First-principles data

Compound, Symmetry, Case, Functional, Remark, Result
CuCNTe, P63mc, -, r2SCAN, -, average volume per atom 23.3 Å^3/atom
AgIn2LiSe4, I-4, in the NaLiIn2Se4 lattice, HLE16, -, calculated energy gap 1.70 eV
LiNiSiY, F-43m, in the LiYPdSi lattice, AM05, -, largest atomic spin magnetic moment 0.000 Bohr magnetons
C3Sn5, R3m, -, PBEsol, -, lowest optical phonon frequency at Γ (imaginary shown as negative) 24.67 1/cm
CaClPSr, P3m1, -, mTASK, doubtful, hole effective mass mh* harmonically averaged over directions 1.594 mₑ
ordered ZnS0.6Se0.2Te0.2, R3m, -, PBEsol, -, lowest optical phonon frequency at Γ (imaginary shown as negative) 34.79 1/cm
Al3Co2Nb3, P-62m, in the Nb3Co2In3 lattice, r2SCAN, -, nearest-neighbor distance averaged over all atoms 2.706 Å; mean distance d_avg of the 12 nearest atoms from the Al site 2.970 Å
Br2K4NNa, R-3m, -, MACE-MPA-0 (machine-learned potential), doubtful: it relaxed to a cell whose proportions differ from the given one's by over 8%; without LO-TO splitting, highest optical phonon frequency at Γ 292 1/cm
GaIn2Rh2Ru, I4/mmm, -, MS-PBEl, -, ΔEf -0.36 eV per atom
CuGeLu, P63/mmc, -, r2SCAN, -, mass density 9.601 g/cm³; nearest-neighbor distance averaged over all atoms 2.595 Å; lattice parameter a 4.146 Å; cell parameter along the c axis 7.232 Å; mean distance d_avg of the 3 nearest atoms from the Ge site 2.393 Å
Ti4In3, P6/mmm, -, WC, -, average volume per atom 18.8 Å^3/atom
BiLiSr, P-6m2, -, PBEsol, -, ΔEf -0.77 eV per atom
ordered Ga0.5Al0.5N, R3m, +3.6% biaxial strain parallel to (0001), r2SCAN, -, average volume per atom 11.6 Å^3/atom
orthorhombic B2Ru, -, +1.5% [001]/[100] shear strain, PBEsol, -, lowest optical phonon frequency at Γ (imaginary shown as negative) 138.0 1/cm
ordered Ge0.5Si0.5O2, Cmmm, -, MACE-MPA-0 (machine-learned potential), -, average volume per atom 8.9 Å^3/atom
CrMn2Pd, Fm-3m, -, AM05, -, average DOS within approximately ±0.2 eV of the Fermi level 2.722 states/eV per atom; average band velocity magnitude at EF 1.341 10⁵ m/s; spin polarization P close to the Fermi level -0.21 %; largest atomic spin magnetic moment 3.605 Bohr magnetons